Relaxed structures from a DFT study of the aqueous equilibrium [Mn(C5H7O2)(H2O)4]⁺ ⇌ [Mn(C5H7O2)(OH)(H2O)3] + H⁺; ligand, in any protonation state: acetylacetonate

They can include metastable forms and fragments. Learned potentials proposed many of the starting structures.

A dissolved species (5 C, 12 H, 1 Mn and 5 O atoms, sextet), relaxed in B3LYP-D4 in a continuum of water:
23
pbc="F F F"
Mn 0.4 -1.621 -0.197
C -2.562 1.127 1.669
C -1.292 0.683 0.985
O -1.166 -0.573 0.789
C -0.341 1.656 0.611
C 0.887 1.411 -0.034
C 1.793 2.575 -0.352
O 1.314 0.257 -0.385
H -2.6 2.212 1.829
H -2.652 0.61 2.639
H -3.427 0.819 1.058
H -0.577 2.694 0.846
H 2.767 2.42 0.142
H 1.374 3.538 -0.034
H 1.983 2.6 -1.438
O 0.903 -3.134 1.013
O 1.894 -2.292 -1.802
O -1.095 -2.093 -1.784
H 0.411 -3.183 1.845
H 2.415 -3.074 -1.56
H -2.022 -2.125 -1.5
H -0.958 -2.893 -2.317
H 2.55 -1.612 -2.024

A dissolved species (5 C, 10 H, 1 Mn and 4 O atoms, sextet), relaxed in B3LYP-D4 in a continuum of water:
20
pbc="F F F"
Mn -0.828 -1.63 -0.93
C 1.534 2.015 -1.441
C 0.633 1.006 -0.78
O 0.321 -0.016 -1.49
C 0.195 1.234 0.54
C -0.649 0.399 1.3
C -1.02 0.808 2.702
O -1.143 -0.71 0.892
H 1.053 2.379 -2.365
H 1.763 2.868 -0.79
H 2.473 1.521 -1.741
H 0.54 2.15 1.02
H -2.117 0.883 2.777
H -0.702 0.02 3.404
H -0.568 1.764 2.997
O 0.66 -3.123 -0.323
O -2.214 -2.578 -1.936
H 0.858 -3.844 -0.943
H 1.523 -2.794 -0.021
H -2.312 -2.352 -2.872

A dissolved species (5 C, 12 H, 1 Mn and 5 O atoms, sextet), relaxed in B3LYP-D4 in a continuum of water:
23
pbc="F F F"
Mn 0.632 -0.369 1.549
C -1.202 2.653 -1.113
C -0.52 1.368 -0.714
O -0.268 1.232 0.534
C -0.208 0.42 -1.709
C 0.433 -0.82 -1.503
C 0.687 -1.717 -2.69
O 0.826 -1.259 -0.37
H -2.152 2.746 -0.561
H -1.401 2.71 -2.191
H -0.571 3.506 -0.814
H -0.486 0.67 -2.732
H 0.191 -2.687 -2.523
H 1.769 -1.917 -2.767
H 0.33 -1.284 -3.633
O -0.615 -2.136 2.104
O 2.455 -0.384 2.375
O -0.309 0.528 3.436
H -0.994 -2.635 1.363
H -1.349 -1.985 2.72
H 3.167 -0.723 1.815
H 0.335 0.703 4.142
H -0.749 1.38 3.282

A dissolved species (5 C, 12 H, 1 Mn and 5 O atoms, sextet), relaxed in B3LYP-D4 in a continuum of water:
23
pbc="F F F"
Mn 0.818 -0.028 -1.428
C -2.392 -1.755 1.085
C -1.343 -0.768 0.635
O -0.684 -1.09 -0.413
C -1.154 0.415 1.376
C -0.219 1.433 1.09
C -0.146 2.635 1.999
O 0.591 1.424 0.102
H -1.915 -2.731 1.272
H -3.122 -1.904 0.272
H -2.92 -1.429 1.99
H -1.786 0.557 2.252
H 0.876 2.722 2.403
H -0.861 2.583 2.83
H -0.338 3.547 1.41
O 3.008 -0.008 -0.957
O 1.383 -2.071 -2.279
O 0.394 0.99 -3.099
H 0.556 0.523 -3.93
H 0.622 -2.626 -2.516
H 3.255 0.505 -0.17
H 1.939 -2.053 -3.075
H 3.438 -0.871 -0.847

A dissolved species with 12 outer waters (5 C, 36 H, 1 Mn and 17 O atoms, sextet), relaxed in B3LYP-D4 in a continuum of water:
59
pbc="F F F"
Mn 0.637 0.792 -0.175
C -0.965 4.549 1.663
C 0.001 3.637 0.951
O -0.339 2.409 0.858
C 1.197 4.177 0.434
C 2.193 3.473 -0.263
C 3.419 4.206 -0.74
O 2.147 2.219 -0.536
H -0.586 5.575 1.754
H -1.181 4.145 2.664
H -1.918 4.563 1.109
H 1.366 5.241 0.592
H 4.315 3.742 -0.297
H 3.397 5.273 -0.484
H 3.506 4.095 -1.833
O 0.578 -0.575 1.34
O 1.787 -0.659 -1.519
O -1.014 0.709 -1.595
H 0.783 -0.253 2.228
H 1.885 -1.494 -0.998
H -1.853 0.355 -1.193
H -0.801 0.098 -2.354
H 2.695 -0.31 -1.693
O 1.616 -2.729 0.258
H 1.285 -1.951 0.804
H 0.78 -3.166 -0.027
O -2.841 1.612 1.695
H -3.108 1.034 0.95
H -1.938 1.925 1.441
O 4.09 0.785 -1.753
H 3.483 1.452 -1.341
H 4.286 1.128 -2.637
O -3.137 -0.314 -0.328
H -2.675 -0.979 0.257
H -3.851 -0.785 -0.783
O -2.743 -0.401 3.566
H -2.792 0.38 2.957
H -3.648 -0.528 3.886
O -0.069 -6.147 1.151
H 0.776 -5.751 1.481
H -0.577 -6.362 1.948
O -1.415 -3.408 -2.828
H -2.376 -3.343 -2.935
H -1.276 -3.623 -1.872
O -0.153 -1.027 -3.46
H 0.663 -1.021 -2.91
H -0.598 -1.883 -3.247
O -1.735 -1.825 1.38
H -0.85 -1.335 1.381
H -2.166 -1.538 2.215
O 2.283 -4.874 1.828
H 2.326 -4.596 2.755
H 2.117 -4.041 1.315
O -1.194 3.391 -2.343
H -1.742 3.423 -3.14
H -1.163 2.437 -2.103
O -0.893 -3.894 -0.202
H -0.713 -4.736 0.282
H -1.305 -3.278 0.447

A dissolved species with 12 outer waters (5 C, 38 H, 1 Mn and 18 O atoms, sextet), relaxed in B3LYP-D4 in a continuum of water:
62
pbc="F F F"
Mn -0.643 -0.363 -0.709
C -3.258 2.006 2.053
C -2.181 1.734 1.034
O -1.909 0.503 0.812
C -1.532 2.825 0.421
C -0.434 2.759 -0.459
C 0.191 4.037 -0.958
O 0.1 1.673 -0.868
H -3.521 3.07 2.115
H -2.904 1.669 3.042
H -4.154 1.414 1.812
H -1.883 3.82 0.695
H 1.246 4.071 -0.639
H -0.327 4.933 -0.592
H 0.189 4.035 -2.06
O -1.457 -2.307 -0.667
O 0.894 -1.013 -2.273
O -2.12 0.314 -2.349
H -0.962 -2.88 -1.27
H 1.33 -1.853 -1.977
H -2.808 -0.39 -2.372
H -1.642 0.261 -3.211
H 1.589 -0.314 -2.293
O 1.042 -0.641 0.776
H 0.903 -0.056 1.573
H 1.17 -1.563 1.102
O 1.892 -3.365 -1.352
H 1.758 -3.395 -0.375
H 2.838 -3.527 -1.484
O 3.546 0.349 0.253
H 4.18 -0.378 0.16
H 2.666 -0.086 0.39
O -1.336 -3.503 1.584
H -1.432 -3.061 0.656
H -1.824 -4.339 1.545
O -3.766 -1.846 -1.839
H -3.909 -2.507 -2.532
H -2.911 -2.122 -1.376
O -0.604 -0.328 4.706
H -1.245 -0.728 4.059
H -0.132 -1.081 5.092
O -2.353 -1.273 2.858
H -2.033 -2.128 2.485
H -2.254 -0.633 2.111
O 0.797 1.081 2.797
H 0.41 0.609 3.572
H 1.747 1.239 2.989
O 1.418 2.087 -4.629
H 1.937 1.847 -3.831
H 2.045 2.02 -5.366
O 1.319 -3.288 1.357
H 1.847 -3.656 2.08
H 0.37 -3.519 1.545
O 2.404 1.309 -2.143
H 1.578 1.59 -1.666
H 3.021 1.067 -1.421
O -0.427 -0.029 -4.518
H 0.065 -0.57 -3.864
H 0.16 0.752 -4.643
O 3.553 1.539 2.781
H 4.101 1.012 3.382
H 3.661 1.114 1.898
